an unsupported w-ZnO(0001) film (P6_3mc, 7 cation layers) (2×2 cell of 36 Å², terminated by 2 OH⁻ (positive face) and 2 H⁺ (negative face), with 1 Zn replaced by Be in the surface cation layer at the positive face) was studied in one-shot HSE06 on r2SCAN+rVV10 orbitals and geometries (remark: not checked against measurements), where its solution energy (taking up wurtzite BeO and giving off wurtzite ZnO) equals 0.463 eV per Be.

a free-standing (001) slab of monoclinic (P21/c) ZrO2 with 6 cation layers (Be-doped on Zr sites in a 2×1 cell, 1 Be and 1 O vacancy per 54 Å² cell, bare, dopants in the middle layers) was studied in one-shot HSE06 on r2SCAN+rVV10 orbitals and geometries (remark: not checked against measurements; the doped film is only metastable), where its dopant solution energy per Be atom, wurtzite BeO consumed and monoclinic ZrO2 released equals 2.441 eV per Be.

a free-standing (100) film of 6 cation layers cut from polar orthorhombic (Pca21) HfO2 (polar axis c, 1×2 cell, bare, doped with 1 Be for Hf and 1 O vacancy per 51 Å² cell, dopants in the outermost cation layer) was studied in LDA on r2SCAN+rVV10 geometries (remark: not checked against measurements; the doped film is only metastable), where its dopant solution energy per Be atom, wurtzite BeO consumed and monoclinic HfO2 released equals 0.212 eV per Be and its change in vacuum-level offset upon doping (face nearer the dopants minus far face) equals 0.03 eV.